Calculated properties

LaGaGeO5 (C2/c), (100) surface
functional: r2SCAN meta-GGA
valence band maximum below the vacuum level: 6.72 eV

tetragonal WTc3(102) (P42/mmc, no. 131)
functional: r2SCAN meta-GGA
workfunction: 4.51 eV

rhombohedral Sn2SbTe2 (R3m, no. 160), temperature: 300, bands: hse06, carriers: electrons, doping: 19
functional: AMSET without the carriers' screening of phonons (r²SCAN's bands fitted to HSE06's, with spin-orbit coupling)
electron mobility at 300 K (AMSET): 1304 cm² V⁻¹ s⁻¹
μ_e (AMSET, 300 K, second-best axis): 1793 cm² V⁻¹ s⁻¹
fraction of electron scattering due to polar phonons in the pure crystal at 300 K: 72 %
polar optical phonon scattering rate of electrons in the pure crystal at 300 K: 10.0 per ps
AMSET-calculated mobility at 300 K for an electron concentration of 10¹⁹ cm⁻³: 844 cm² V⁻¹ s⁻¹
electrical conductivity at an electron concentration of 10¹⁹ cm⁻³ and 300 K (AMSET): 1365 S/cm

rhombohedral Al3O3N (R-3m, no. 166)
functional: r2SCAN meta-GGA
density ρ: 3.74 g/cm³
formation energy with respect to competing phases: 57 meV atom⁻¹
crystal binding energy relative to isolated atoms: 6.21 eV per atom
experiment: Al3O3N (cubic, Fd-3m): density = 3.78 g/cm³ (calculated from lattice parameter)

hexagonal OsTc3N2 (P63/mmc, no. 194)
functional: r2SCAN meta-GGA
density ρ: 12.80 g/cm³
formation energy with respect to competing phases: 41 meV atom⁻¹
crystal binding energy relative to isolated atoms: 6.20 eV per atom
electronic density of states at the Fermi level N(E_F): 0.52 per eV per atom

trigonal TmTh2Pt2AgSn3 (P3m1, no. 156), temperature: 300, carriers: holes, doping: 19
functional: phonons at Γ and the response to a field (r²SCAN+rVV10)
DC dielectric constant specified in the AMSET settings: 24.6
effective energy of the polar optical phonons: 16 meV

rhombohedral Cs2NaP3O9(01-12) (R3, no. 146)
functional: r2SCAN meta-GGA
remark: perhaps lowered by a distortion
specific surface energy: 0.24 J/m²

TiV2B4 (Immm), (121) surface
functional: r2SCAN meta-GGA
workfunction: 4.57 eV

BeI2 (Fdd2)
functional: r2SCAN meta-GGA
K_0: 8 GPa

Chevrel-phase Mo3S4
functional: r2SCAN meta-GGA
K_0: 70 GPa

monoclinic SiP(100) (C2/m, no. 12)
functional: r2SCAN meta-GGA
workfunction: 4.24 eV

CaLaSn6 (Fm-3m)
functional: r2SCAN meta-GGA
formation energy: -0.46 eV per atom

tetragonal Bi2HfO4S (P4/mmm, no. 123)
functional: r²SCAN+rVV10
formation energy: -2.09 eV per atom

tetragonal Zr2Ti2Nb5Pb (P4/mmm, no. 123)
functional: a learned potential, harmonic, on a structure that the potential relaxed and DFT didn't
MLIP-predicted lowest ω_opt(Γ) (< 0 if imaginary): 41 cm⁻¹
ω_max(Γ) (MLIP, no LO-TO splitting): 243 cm⁻¹
phonon ω_min over cell-doubling q (ML potential, < 0 if imaginary): -49 cm⁻¹
wavenumber of the largest imaginary mode from a machine-learned force field (written as negative, 0 if absent): -54 cm⁻¹
maximum phonon frequency (machine-learning potential): 243 cm⁻¹

FeOsSi4 (Cmce), temperature: 300
functional: Boltzmann equation in the hybrid HSE06
average lattice thermal conductivity at 300 K (HSE06): 19.83 W/m-K
HSE06-BTE phonon thermal conductivity at 300 K, minimised over all directions: 19.22 W/m-K
ratio of largest to smallest principal lattice thermal conductivity at 300 K from the phonon Boltzmann equation at the HSE06 level: 1.08
HSE06 average phonon linewidth-to-frequency ratio at 300 K: 0.4 %
coherence (tunnelling) conductivity normalised to total κ_L at 300 K (HSE06 + BTE): 1.92 %

monoclinic ZnAs2
functional: r2SCAN meta-GGA
calculated energy band gap: 0.54 eV
experiment: band gap = 0.9 eV (298 K)